{"compound": "KTl2VSe4", "space_group": "I-42m", "method": "r²SCAN+rVV10", "density of states effective mass for electrons [m_e]": 4.4, "electron effective density of states (Nc) at room temperature [cm⁻³]": 2.3e+20, "ΔE to next CB [eV]": 0.00, "hole eff. mass [m_e]": 0.70, "m_h* (DOS) [m_e]": 1.6, "N_v at room temperature [cm⁻³]": 5e+19}
{"compound": "monoclinic Y6CO5", "space_group": "C2/m", "method": "DFT-r2SCAN", "ΔH_f [eV atom⁻¹]": -2.73}
{"compound": "triclinic C22H24N4O8", "space_group": "P-1", "method": "r²SCAN+rVV10", "density of states effective mass for electrons [m_e]": 4.7, "electron effective density of states (Nc) at room temperature [cm⁻³]": 2.5e+20, "ΔE to next CB [eV]": 1.61, "hole eff. mass [m_e]": 14, "m_h* (DOS) [m_e]": 10, "N_v at room temperature [cm⁻³]": 8.5e+20}
{"compound": "Na3NdY2S6", "space_group": "C2/m", "method": "DFT-HSE06", "remark": "4f levels left out", "theoretical minimum direct energy gap [eV]": 3.53}
{"compound": "N3SO2F", "space_group": "Cc", "method": "r²SCAN+rVV10", "electron band mass [m_e]": 10.00}
{"compound": "monoclinic Hf2TiTe4", "space_group": "C2/m", "method": "r²SCAN+rVV10", "remark": "metallic, and in good metals electrons carry most of the heat", "bulk-to-shear modulus ratio": 1.49, "longitudinal speed of sound [km/s]": 3.65, "speed of sound (transverse waves) [km/s]": 2.17, "average sound velocity [km/s]": 2.40, "θ_D [K]": 242, "minimum lattice thermal conductivity κ_min [W/(m K)]": 0.51}
{"compound": "tetragonal Sn5SbTe4", "space_group": "I4/m", "method": "r²SCAN+rVV10", "lightness (L*)": 88, "redness (a*)": 5, "colour coordinate b*": -1, "metric chroma C*_ab": 5}
{"compound": "rhombohedral MgIn2SnBr6", "space_group": "R3", "method": "r²SCAN+rVV10", "effective hole mass parallel to the ab plane [m_e]": 1.7, "effective hole mass along the crystallographic c axis [m_e]": 2.5}